First-principles data

formula & symmetry & theory & result \\
\hline
AsGa$_{2}$InNSb & P1 & SevenNet-l3i5 (machine-learned potential) & Voigt–Reuss–Hill shear modulus 18.50 GPa; E$_{VRH}$ 49.36 GPa; highest Γ-point phonon frequency of the simulation cell 390.9 cm^-1; isotropic Poisson ratio (VRH) 0.334; polycrystalline P-wave velocity 3.575 km s⁻¹; polycrystalline transverse sound velocity 1.786 km s⁻¹ \\
BeS$_{2}$SeTeZn$_{3}$ & Pmm2 & DFT-HSE06 & Voigt–Reuss–Hill shear modulus 34.31 GPa; E$_{VRH}$ 87.66 GPa; highest Γ-point phonon frequency of the simulation cell 505.0 cm^-1; enthalpy of mixing ΔH$_{mix}$ from the Pmm2 end members BeZn$_{3}$SeTe$_{3}$ and BeZn$_{3}$SeS$_{3}$ 37.67 meV per atom; isotropic Poisson ratio (VRH) 0.278; polycrystalline P-wave velocity 4.886 km s⁻¹ \\
Ti3VC2N2 & R-3m & PET-OMat-S (machine-learned potential) & Voigt–Reuss–Hill shear modulus 177.7 GPa; E$_{VRH}$ 433.3 GPa; c$_{11}$ 487.8 GPa; c$_{12}$ 136.3 GPa; c$_{13}$ 147.1 GPa; c$_{33}$ 481.0 GPa \\
rock-salt BaTe & - & DFT-PBEsol & Voigt–Reuss–Hill shear modulus 17.85 GPa; E$_{VRH}$ 45.18 GPa; c$_{11}$ 78.44 GPa; c$_{12}$ 8.98 GPa; c$_{44}$ 11.04 GPa; highest Γ-point phonon frequency of the simulation cell 103.2 cm^-1 \\
Ca$_{5}$OSe$_{4}$ & I-4m2 & DFT-PBEsol & Voigt–Reuss–Hill shear modulus 8.84 GPa; E$_{VRH}$ 24.81 GPa; c$_{11}$ 71.30 GPa; c$_{12}$ 37.64 GPa; c$_{13}$ 31.09 GPa \\
YMoN3 & P21/m & DFT-PBEsol & Voigt–Reuss–Hill shear modulus 45.42 GPa; E$_{VRH}$ 122.4 GPa; isotropic Poisson ratio (VRH) 0.347; polycrystalline P-wave velocity 6.232 km s⁻¹; polycrystalline transverse sound velocity 3.017 km s⁻¹; Debye temperature (elastic) 408.4 K \\
ordered Na$_{0.5}$Cs$_{0.5}$CaCl$_{3}$ & R3 & PET-MAD-S 1.6+D3(BJ) (machine-learned potential) & Voigt–Reuss–Hill shear modulus 10.94 GPa; E$_{VRH}$ 28.77 GPa; c$_{11}$ 39.71 GPa; c$_{12}$ 17.23 GPa; c$_{13}$ 20.42 GPa; c$_{33}$ 37.54 GPa \\
CSi$_{5}$Sn$_{2}$ & P-42m & SevenNet-0 (machine-learned potential) & Voigt–Reuss–Hill shear modulus 24.91 GPa; E$_{VRH}$ 67.27 GPa; c$_{11}$ 98.46 GPa; c$_{12}$ 63.90 GPa; c$_{13}$ 62.33 GPa; c$_{33}$ 99.79 GPa \\
CsRb2TlCl6 & R3 & DFT-PBEsol & Voigt–Reuss–Hill shear modulus 4.60 GPa; E$_{VRH}$ 12.47 GPa; c$_{11}$ 23.90 GPa; c$_{12}$ 15.15 GPa; c$_{13}$ 11.52 GPa \\
Ba$_{3}$In$_{4}$O$_{9}$ & R32 & SevenNet-l3i5 (machine-learned potential) & Voigt–Reuss–Hill shear modulus 41.29 GPa; E$_{VRH}$ 109.4 GPa; c$_{11}$ 179.5 GPa; c$_{12}$ 80.76 GPa; c$_{13}$ 52.05 GPa; c$_{33}$ 206.0 GPa \\
Ga$_{2}$MgSSeTe$_{2}$ & P1 & MACE-MPA-0 (machine-learned potential) & Voigt–Reuss–Hill shear modulus 16.22 GPa; E$_{VRH}$ 41.64 GPa; highest Γ-point phonon frequency of the simulation cell 296.1 cm^-1; enthalpy of mixing ΔH$_{mix}$ from the C2 end members MgGa$_{2}$S$_{2}$Te$_{2}$ and MgGa$_{2}$Se$_{2}$Te$_{2}$ 1.926 meV per atom; isotropic Poisson ratio (VRH) 0.283; polycrystalline P-wave velocity 3.525 km s⁻¹ \\
In4AlAs5 & I-4m2 & MACE-MPA-0+D3(BJ) (machine-learned potential) & Voigt–Reuss–Hill shear modulus 23.18 GPa; E$_{VRH}$ 61.89 GPa; c$_{11}$ 101.9 GPa; c$_{12}$ 30.24 GPa; c$_{13}$ 54.35 GPa; c$_{33}$ 80.41 GPa \\
AuBr$_{2}$Cl$_{2}$K$_{2}$ & Cmmm & MACE-MPA-0 (machine-learned potential) & Voigt–Reuss–Hill shear modulus 5.84 GPa; E$_{VRH}$ 15.12 GPa; highest Γ-point phonon frequency of the simulation cell 228.6 cm^-1; enthalpy of mixing ΔH$_{mix}$ from the P4/mmm end members K$_{2}$AuBr$_{4}$ and K$_{2}$AuCl$_{4}$ 2.288 meV per atom; isotropic Poisson ratio (VRH) 0.295; polycrystalline P-wave velocity 2.382 km s⁻¹ \\
Ca2Sn2GeP & P4mm & PET-MAD-S 1.6 (machine-learned potential) & Voigt–Reuss–Hill shear modulus 20.12 GPa; E$_{VRH}$ 52.09 GPa; c$_{11}$ 62.26 GPa; c$_{12}$ 51.65 GPa; c$_{13}$ 15.76 GPa; c$_{33}$ 89.79 GPa \\
AuMg$_{4}$Pt$_{3}$Sb$_{4}$ & P-43m & DFT-PBEsol & Voigt–Reuss–Hill shear modulus 37.38 GPa; E$_{VRH}$ 99.13 GPa; highest Γ-point phonon frequency of the simulation cell 247.6 cm^-1; isotropic Poisson ratio (VRH) 0.326; polycrystalline P-wave velocity 4.012 km s⁻¹; polycrystalline transverse sound velocity 2.038 km s⁻¹ \\
BiF$_{6}$Ga & R-3 & PET-MAD-S 1.6 (machine-learned potential) & Voigt–Reuss–Hill shear modulus 18.67 GPa; E$_{VRH}$ 43.60 GPa; c$_{11}$ 39.99 GPa; c$_{12}$ -2.48 GPa; c$_{13}$ 21.25 GPa; c$_{33}$ 66.56 GPa \\
BPbTi$_{3}$ & Pm-3m & PET-OMat-S (machine-learned potential) & Voigt–Reuss–Hill shear modulus 66.98 GPa; E$_{VRH}$ 170.6 GPa; c$_{11}$ 238.8 GPa; c$_{12}$ 69.01 GPa; c$_{44}$ 57.14 GPa; isotropic Poisson ratio (VRH) 0.274 \\
AlGeSe & R-3m & PET-OMat-S+D3(BJ) (machine-learned potential) & Voigt–Reuss–Hill shear modulus 20.85 GPa; E$_{VRH}$ 52.16 GPa; c$_{11}$ 98.61 GPa; c$_{12}$ 29.09 GPa; c$_{13}$ 13.16 GPa; c$_{33}$ 40.66 GPa \\
ordered Ga$_{0.25}$Al$_{0.75}$P$_{0.5}$Sb$_{0.5}$ & R3m & DFT-PBEsol & Voigt–Reuss–Hill shear modulus 33.34 GPa; E$_{VRH}$ 85.24 GPa; c$_{11}$ 110.9 GPa; c$_{12}$ 42.96 GPa; c$_{13}$ 34.63 GPa; c$_{33}$ 131.5 GPa \\
AuPtY$_{2}$ & P4/mmm & PET-OMat-S (machine-learned potential) & Voigt–Reuss–Hill shear modulus 28.65 GPa; E$_{VRH}$ 77.92 GPa; c$_{11}$ 120.9 GPa; c$_{12}$ 77.65 GPa; c$_{13}$ 77.54 GPa; c$_{33}$ 127.5 GPa \\
BrCsHORb & Cm & DFT-PBEsol & Voigt–Reuss–Hill shear modulus 5.93 GPa; E$_{VRH}$ 15.63 GPa; isotropic Poisson ratio (VRH) 0.319; polycrystalline P-wave velocity 2.441 km s⁻¹; polycrystalline transverse sound velocity 1.259 km s⁻¹; Debye temperature (elastic) 138.2 K \\
Zn4TeSe3 & Pm-3m & PET-OMat-S (machine-learned potential) & Voigt–Reuss–Hill shear modulus 28.05 GPa; E$_{VRH}$ 71.37 GPa; c$_{11}$ 97.26 GPa; c$_{12}$ 29.69 GPa; c$_{44}$ 24.76 GPa; isotropic Poisson ratio (VRH) 0.272 \\
AsCa$_{4}$NTe & Cmcm & PET-OMAD-S (machine-learned potential) & Voigt–Reuss–Hill shear modulus 37.12 GPa; E$_{VRH}$ 89.78 GPa; isotropic Poisson ratio (VRH) 0.209; polycrystalline P-wave velocity 5.200 km s⁻¹; polycrystalline transverse sound velocity 3.153 km s⁻¹; Debye temperature (elastic) 359.9 K \\
La2Zn4AlGa3 & C222 & DFT-PBEsol & Voigt–Reuss–Hill shear modulus 47.40 GPa; E$_{VRH}$ 119.0 GPa; isotropic Poisson ratio (VRH) 0.256; polycrystalline P-wave velocity 4.619 km s⁻¹; polycrystalline transverse sound velocity 2.647 km s⁻¹; Debye temperature (elastic) 327.9 K \\